a free-standing (-111) film of 6 cation layers cut from monoclinic (P21/c) Hf0.5Zr0.5O2, Hf and Zr in alternate planes, bare, doped with 2 N for O and 1 O vacancy per 44 Å² cell, dopants in the second cation layer | one-shot HSE06 on r2SCAN+rVV10 orbitals and geometries (remark: not checked against measurements; includes a move of the O vacancy to the surface; the k-mesh can miss a band edge) | ionisation potential of the dopant-side surface 6.91 eV | E$_{vac}$ − E$_{VBM}$ at the far surface 7.48 eV | electron affinity E$_{ea}$ of the film face nearer the dopant atoms 1.87 eV | electron affinity (E$_{vac}$ − E$_C$), far face 2.45 eV | calculated bandgap energy (counting any surface states) 5.03 eV
vacuum-separated HfO$_2$ (201) slab containing 5 cation planes and constructed from the antipolar orthorhombic structure (space group Pbca), pristine surface, indexed using lattice parameters 10.0, 5.2 and 5.0 Å | one-shot HSE06 on r2SCAN+rVV10 orbitals and geometries (remark: not checked against measurements; it may have no barrier to the lower form; only metastable; the k-mesh can miss a band edge) | ionization potential (IP) at the face with the higher vacuum level 7.01 eV | ionization energy (IE) on the side with the lower vacuum energy 6.68 eV | EA (higher-vacuum-level surface) 2.18 eV | χ (surface with lower E$_{vac}$) 1.85 eV | calculated bandgap energy (counting any surface states) 4.83 eV
a free-standing (101) film of 4 cation layers cut from rutile (P42/mnm) GeO2, bare | r2SCAN+rVV10 (remark: not checked against measurements; the k-mesh can miss a band edge) | ionization energy averaged over both surfaces 7.79 eV | χ (mean of both faces) 5.62 eV | calculated bandgap energy (counting any surface states) 2.17 eV
free-standing ZrO$_2$ slab (parent phase: tetragonal P42/nmc, orientation: (110), cation layers: 6), reference cell for hkl: 3.6 × 3.6 × 5.2 Å, O → NH substitutions per face: 1 per 26 Å² | r2SCAN+rVV10 (remark: not checked against measurements; it may have no barrier to the lower form; sensitive to the arrangement of H; only metastable; the k-mesh can miss a band edge) | ionization energy averaged over both surfaces 5.78 eV | χ (mean of both faces) 2.90 eV | calculated bandgap energy (counting any surface states) 2.88 eV
free-standing brookite TiO$_2$(100) slab with 6 cation layers, indices for (a, b, c) = (9.2, 5.4, 5.1) Å, 1 HCl(ads) per 28 Å² on each side | one-shot HSE06 on r2SCAN+rVV10 orbitals and geometries (remark: not checked against measurements; sensitive to the arrangement of H; the k-mesh can miss a band edge) | ionization energy averaged over both surfaces 9.14 eV
a free-standing (111) film of 5 cation layers cut from cubic (fluorite, Fm-3m) CeO2, with 1 H2O taken up on each face per 51 Å² cell | one-shot HSE06 on r2SCAN+rVV10 orbitals and geometries (remark: this method missed its lab check; sensitive to the arrangement of H; the k-mesh can miss a band edge) | ionization energy (IE) from the bulk VBM to the mean vacuum level of the two faces 7.28 eV
free-standing (100) slab of polar orthorhombic (Pca21) ZrO$_2$ with 6 cation layers, polar axis c, 1×2 cell, bare, doped with 1 Ge for Zr per 51 Å² cell, dopants in the outermost cation layer | r2SCAN+rVV10 (remark: not checked against measurements; the k-mesh can miss a band edge) | ionisation potential of the dopant-side surface 7.55 eV | E$_{vac}$ − E$_{VBM}$ at the far surface 7.58 eV | electron affinity E$_{ea}$ of the film face nearer the dopant atoms 3.54 eV | electron affinity (E$_{vac}$ − E$_C$), far face 3.57 eV | calculated bandgap energy (counting any surface states) 4.02 eV
freestanding corundum-type Al$_2$O$_3$ (α phase, R$\bar{3}$c) nanosheet with (11$\bar{2}$0) faces and a thickness of 6 cation layers, indices for (a, b, c) = (4.8, 4.8, 13.0) Å, 1 H$_2$O(ads) per 36 Å² on each side | one-shot HSE06 on r2SCAN+rVV10 orbitals and geometries (remark: this method missed its lab check; sensitive to the arrangement of H; the k-mesh can miss a band edge) | ionization energy (IE) from the bulk VBM to the mean vacuum level of the two faces 7.83 eV